First-principles data

1. Cu3Cr4O12 (Im-3): r2SCAN+U average volume per atom 9.6 Å³ per atom
2. Ca4Rh7Sb6 (Im-3m, #229): r2SCAN meta-GGA shortest Rh–Sb bond length 2.69 Å, shortest Ca–Rh bond length 3.09 Å
3. NaFeCl4 (P212121, #19): r2SCAN+U+rVV10 shear modulus 7.6 GPa, modulus of elasticity in tension 19.7 GPa, Poisson's ratio ν 0.30, ρ 2.44 g/cm3, modulus of hydrostatic compression 16.3 GPa, universal anisotropy 0.04
4. Fe2Zn (P-3m1, #164): r2SCAN meta-GGA unscreened plasma frequency 6.53 eV, √⟨v_F²⟩ 6.15 ×10⁵ m/s, bulk resistivity × electron mean free path 8.35 ×10⁻¹⁶ Ω m², current spin polarization 58 %
5. SrAg2Au (R3m, #160): r2SCAN meta-GGA principal EFG component V_zz at the Sr site -3.25 ×10²¹ V/m², strontium electric field gradient (EFG) asymmetry parameter 0.00, modulus of the strontium nuclear quadrupole coupling e²Qq/h 24.0 MHz, highest-frequency Sr NQR line 4.00 MHz
6. Fe6Ni5Cu (Cmmm): r2SCAN + SOC copper orbital moment m_orb for S ∥ c 0.009 μ_B, μ_orb of Cu (spins ∥ a) 0.009 μ_B
7. Ba2HgNpS6 (P21/c, #14): r2SCAN+rVV10 net magnetic moment μ 0.00 μB per atom
8. Na4Pd3O8 (R-3m): r2SCAN meta-GGA enthalpy of formation -1.06 eV per atom
9. Rb3SrMg2F9 (P-3m1): r2SCAN meta-GGA E_hull 28 meV atom⁻¹, cohesive energy E_c 4.60 eV per atom, ρ 4.04 g/cm3
10. Ti3AuC (Pm-3m, #221): r2SCAN meta-GGA bulk modulus 183 GPa
11. C12H11IN2O (P-1, #2): r2SCAN+rVV10 modulus of the iodine nuclear quadrupole coupling e²Qq/h 1776 MHz, highest-frequency I NQR line 532 MHz
12. La2Co2In2C (C2/m, #12): r2SCAN meta-GGA In 5s orbital occupancy per atom 1.2, centre of gravity of the occupied In 5s states with respect to the Fermi energy -5.57 eV, In 5p orbital occupancy per atom 2.2, centre of gravity of the occupied In 5p states with respect to the Fermi energy -2.02 eV, C 2p orbital occupancy per atom 3.1, centre of gravity of the occupied C 2p states with respect to the Fermi energy -3.80 eV
13. Mg4In2Ga (Immm, #71): r2SCAN meta-GGA modulus of the gallium nuclear quadrupole coupling e²Qq/h 34.0 MHz, highest-frequency Ga NQR line 17.5 MHz
14. KGaPaBr6 (P-31c, #163): r2SCAN+rVV10 VB1–VB2 splitting in the spin channel of the VBM 0.00 eV, splitting between the highest spin-up and highest spin-down valence states 1.41 eV
15. Cs2GaTiI6 (Immm, #71): r2SCAN+U+rVV10 average Cs Bader charge 0.85 e, average Ga Bader charge 0.61 e, average Ti Bader charge 1.62 e, average I Bader charge -0.66 e
16. LaRhCuGaSn (P4/nmm, #129): r2SCAN meta-GGA unscreened plasma frequency 4.39 eV, √⟨v_F²⟩ 5.40 ×10⁵ m/s, bulk resistivity × electron mean free path 15.0 ×10⁻¹⁶ Ω m², smallest principal plasma frequency 2.85 eV, ω_p,max 4.98 eV, ρλ product along the best axis 11.4 ×10⁻¹⁶ Ω m²